Calculations on RuCl2(CO)3* + AlH3* → RuCl(CO)3* + AlH3Cl* on Ru(0001) with harmonic transition-state theory on rev-vdW-DF2 (remark: this method missed its lab check on barriers; the saddle has no imaginary mode on a rigid slab; the saddle is mainly another motion than the bond's breaking) yield a log10 of the forward rate constant in s⁻¹ at 200 °C, per site at unit coverages of 8.8, a log10 of the forward rate constant in s⁻¹ at 300 °C, per site at unit coverages of 9.4, a log10 of the forward rate constant in s⁻¹ at 400 °C, per site at unit coverages of 9.8 and a log10 of the reverse rate constant in s⁻¹ at 300 °C, per site at unit coverages of -0.1.

With harmonic transition-state theory on r2SCAN+rVV10//rev-vdW-DF2, we obtain for the elementary step MoO2(C2H4)Br* + * → MoO2Br* + C2H4* on Mo(110) (remark: the same calculation in rev-vdW-DF2 missed its lab check on barriers) a log10 k_fwd (s⁻¹) at 200 °C of 7.4, a log10 k_fwd (s⁻¹) at 300 °C of 8.5, a log10 k_fwd (s⁻¹) at 400 °C of 9.2 and a log10 of the reverse rate constant in s⁻¹ at 300 °C, per site at unit coverages of 6.4.